Simulation summary

Ti2TaNi3Ge3 [Amm2] was studied in r2SCAN meta-GGA (remark: doubtful: it includes the strain energy of another functional's geometry), where its formation energy equals -0.6 eV per atom.